At the PET-MAD-S 1.6 (machine-learned potential) level, Mg3Sn3Se2Te4 (C2/m) (remark: without LO-TO splitting) shows a highest-frequency Γ mode without LO–TO splitting of 218 cm^-1.
At the rev-vdW-DF2 level, orthorhombic P2S3 (No. 62) (remark: without LO-TO splitting) shows a highest-frequency Γ mode without LO–TO splitting of 497 cm^-1.
According to SevenNet-l3i5 (machine-learned potential), tetragonal CuCo5P (No. 123) (remark: without LO-TO splitting) has a highest-frequency Γ mode without LO–TO splitting of 325 cm^-1.
At the SevenNet-l3i5 (machine-learned potential) level, monoclinic CdZnCo4Mg6Si4 (No. 8) (remark: without LO-TO splitting) shows a highest-frequency Γ mode without LO–TO splitting of 330 cm^-1.
At the DFT (PBEsol) level, trigonal W5Nb4 (No. 164) (remark: without LO-TO splitting) shows a highest-frequency Γ mode without LO–TO splitting of 245 cm^-1.
At the DFT (PBEsol) level, tetragonal Al4GaN2As3 (No. 119) (remark: without LO-TO splitting) shows a highest-frequency Γ mode without LO–TO splitting of 513 cm^-1.
At the HSE06+D3(BJ) level, C12H12O4 (C2/m) (remark: without LO-TO splitting) shows a highest-frequency Γ mode without LO–TO splitting of 3190 cm^-1.
At the DFT (PBEsol) level, elpasolite YNaCs2Br6 (No. 225) (+1.6% biaxial strain in the (001) plane) (remark: without LO-TO splitting) shows a highest-frequency Γ mode without LO–TO splitting of 205 cm^-1.
According to DFT-LDA, CaZnSSe (R3m) (remark: without LO-TO splitting) has a highest-frequency Γ mode without LO–TO splitting of 319 cm^-1.
At the PET-OMat-S (machine-learned potential) level, IrAg6 (I4/mmm) (remark: without LO-TO splitting) shows a highest-frequency Γ mode without LO–TO splitting of 165 cm^-1.
At the DFT-LDA level, tetragonal Al2GaFe3 (No. 123) (remark: without LO-TO splitting) shows a highest-frequency Γ mode without LO–TO splitting of 352 cm^-1.
According to SevenNet-0 (machine-learned potential), TiMoPt4Ag2 (P-4m2) (remark: without LO-TO splitting) has a highest-frequency Γ mode without LO–TO splitting of 178 cm^-1.